Simulation summary

We ran r²SCAN on vacancy-type Frank partial with interstitial B at its core, in Si [No. 227] (Burgers vector 1/3⟨111⟩, line along ⟨110⟩, fault plane (111), core structure: 5/7 ring, with every atom fourfold, one defect per 15.4 Å of line) (remark: this method missed its lab check) and found that its E_b to the dislocation (E_b > 0 attractive), E_F at midgap, q_core = -1, q_bulk = +1 is 2.30 eV, its E_b to the dislocation (q = +1, E_b > 0 attractive) is 1.98 eV, its E_b to the dislocation (q = 0, E_b > 0 attractive) is 2.55 eV and its E_b to the dislocation (q = -1, E_b > 0 attractive) is 2.80 eV. When layered hexagonal AlN alloyed with Mg and Sn (16.7% and 16.7% of the cation sublattice, respectively), flat layers imposed (zero stress, one Al₃₂Mg₈Sn₈N₄₈ special quasirandom structure (SQS)) is calculated with LDA (remark: not checked against measurements), the lattice parameter a is 3.380 angstrom and the c-axis lattice constant is 4.292 angstrom. We ran HISS on interstitial In near the interface of amorphous HfO2 on amorphous In3GaZn2O8 (0.5 Å into the amorphous HfO2 from interface 1, bonded to 5 O at charge +3, bonded to 5 O + 1 Zn at charge +1, Fermi level at the VBM of amorphous In3GaZn2O8, against tetragonal In) (remark: one site in one model; includes a wider rearrangement of the stack; the defect moves or rebonds away from this site; a hybrid's energy for a metal is a doubtful reference; not checked against measurements) and found that its formation energy (q = +3) is -6.47 eV and its formation energy (q = +2) is -2.56 eV. We ran harmonic transition-state theory on RPBE//rev-vdW-DF2 on the reaction Ti(N(CH3)2)2Cl2* → Ti(N(CH3)2)2Cl* + Cl* on Si/Ti-terminated C54-TiSi2(131) (axes a < b < c) (remark: the saddle has no imaginary mode on a rigid slab; it probably has a faster way to split) and found that its log10(k_f/s⁻¹) at 200 °C is 10.0, its log10(k_f/s⁻¹) at 300 °C is 10.6, its log10(k_f/s⁻¹) at 400 °C is 11.0, its lg(k_rev/s⁻¹) at 300 °C, site-normalised, unit coverages is -2.4 and its reactive sticking coefficient at 300 °C (log10) is -3.5. We ran optB88-vdW//rev-vdW-DF2 on the reaction Rh(EtCp)(chd)* → Rh(chd)* + (EtCp)* on Rh(211) precovered with 7.9 NH per nm² (1.78 nm² cell, chd: 1,3-cyclohexadiene) (remark: the same calculation in rev-vdW-DF2 missed its lab check on clean surfaces' barriers; only an estimate, as no saddle converged) and found that its activation energy from the adsorbed reactant is 1.49 eV and its E_TS − E(gas-phase reactant) is 0.30 eV. When the Al_{La}-Hᵢ complex in hexagonal La₂O₃ (defect charge of +1) is calculated with r²SCAN (remark: such values missed their lab check), the initial-state O 1s core-level binding-energy shift relative to the perfect crystal, averaged over 2 atoms 3.7 Å from the defect center is 0.10 eV. We ran RPBE//rev-vdW-DF2 on the decomposition of SiH(CH₃)₃* to Si(CH₃)₃* + H* over Mo(110) in the presence of coadsorbed cyclopentadienyl (Cp) at 2.3 nm⁻² (1.75 nm² surface supercell) (remark: an adsorbed state may be short-lived; the reactant is unbound in this method, so this means little) and found that its activation energy from the adsorbed reactant is 0.27 eV. When the N_{C}-Ti_{Si} complex in 4H-SiC [No. 186] (4H polytype, charge +1, on the C site with 4 Si at 1.88 to 1.90 Å and the Si site with 4 C at 1.88 to 1.89 Å, atom: N with 3 Si at 1.86 to 1.87 Å and 1 Ti at 2.03 Å, part of the defect) is calculated with HSE06 ΔSCF on r²SCAN geometries (remark: such values missed their lab check), the ΔE_B(N 1s) relative to N_C (q = +1) is -0.48 eV. We ran r²SCAN+rVV10 on the reaction Si-CH3 + H2S → Si-SH + CH4 of one molecule with one Si-CH3 bond in Si₂₇C₁₈O₄₅H₅₄ model of porous organosilicate glass (SiCOH) with two methyls for every three silicon atoms (transition structure for one typical scissile bond (originally 1.84 Å), attack at Si bearing 3 O and 1 C, leaving-group C attached to 3 H and 1 Si at 110°, 111° and 111° to the intact bond) (remark: the glass is a bond-switching model) and found that its imaginary-mode wavenumber with the rest of the host held rigid is 637 cm-1, its distance between the attacked Si and the leaving C is 2.15 angstrom, its r(Si_attacked–S_molecule) is 2.57 angstrom, its internuclear distance r from the transferred H to the S of the attacking molecule is 1.82 angstrom and its C(leaving)–H(transferred) distance is 1.27 angstrom. When the reaction Ru(C2H5)Cp(CO)2* → Ru(cyclo[CCHCHCHCH])(C2H5)(CO)2* + H* on Ru(10-15) precovered with 8.9 CO per nm² (1.69 nm² cell) is calculated with harmonic transition-state theory on RPBE//rev-vdW-DF2 (remark: the barrier may be far too high, as the path may not begin at the reactant's lowest pose; any barrier to entering the layer is left out; may be too fast, as any rise to the separated fragments isn't counted), the log10(s_r) at 300 °C, with s_r the reactive sticking coefficient without blocking by the layer is -35.8. We ran CCSD(T)//ωB97X-D3(BJ) on Ta(SiH₃)Cl₄(g) dissociating to TaCl₄(g) and SiH₃(g) (remark: not checked against measurements) and found that its BDE at 0 K is 1.92 eV. When Hf on Ga's site next to interstitial H in beta-Ga2O3 [C2/m] (in its lowest form at each charge) is calculated with DD-r²SCAN (remark: the pair may not be bound; not checked against measurements), the relaxation volume (charge state +2, electron reservoir at the VBM) is 11.1 Å³, the V_rel (q = +2, E_F = CBM) is 25.5 Å³, the linear strain dependence of the formation energy under in-plane biaxial tension on (001), defect charge +2, Fermi level pinned at the valence band edge is -171 meV/% and the strain derivative of the defect formation energy under uniaxial tension along [100], charge state +2, Fermi level at the VBM is -37 meV/%. When the reaction O-H* + SiH2(NMe2)2 → O-SiH2(NMe2)* + HNMe2 (first ligand exchange) on α-cristobalite SiO₂(101) surface with 4.9 single silanol groups/nm² (1.63 nm² surface cell) is calculated with RPBE//r²SCAN+rVV10 (remark: not checked against measurements; other bonds change too), the E_rxn (non-interacting reactants to non-interacting products) is -0.46 eV, the energy change on going from infinitely separated reactants to surface-bound products, before any desorb is -0.72 eV and the volatile by-product desorption energy is 0.26 eV. When an H atom (of a hydroxyl; nearest O at 0.972 and 2.18 Å; its O has Ga at 1.88 Å (which has 5 O), Zn at 2.01 Å (5 O)) at interstitial H (charge -1; as a hydroxyl; nearest metals Ga at 2.4 Å, Zn at 2.5 Å, Zn at 2.7 Å, Ga at 3.2 Å and Ga at 3.2 Å) in amorphous Ga-Zn oxide (Ga:Zn = 2:1) is calculated with r²SCAN (remark: such values missed their lab check, which had only other elements; a learned potential made the glass; metals trap two of the electrons), the nuclear quadrupole coupling constant C_Q of ²H is 0.274 MHz and the EFG asymmetry parameter η is 0.06. We ran PBE0-D3(BJ)/SMD//B3LYP-D4 on the breaking of the silicon-silicon bond in SiH₂(SiH₃)-SiH₃ (a molecular model of silicon) by the HF₂⁻ ion in water (no further explicit solvent waters, etchant at 1 M, associative pathway) (remark: this method missed its lab check; with so few waters the barrier may be far off) and found that its ΔG‡ at 25 °C (maximum rise in G from the reactants or any prior minimum) is 83.4 kJ mol⁻¹ and its log₁₀(k_TST/s⁻¹) per bond (25 °C, [etchant] = 1 M) is -1.8. When the HF-induced splitting of the Si–N bond in a water-solvated silicon nitride cluster (Si(NHSiH₃)F₂-NHSiH₃) (associative pathway, 3 additional explicit waters, etchant concentration 1 mol/L) is calculated with LC-ωPBE-D3(BJ)/SMD//B3LYP-D4 (remark: this method missed its lab check), the G(TS4) − G(separated reactants) for Si-N cleavage at 25 °C is 10.1 kJ mol⁻¹.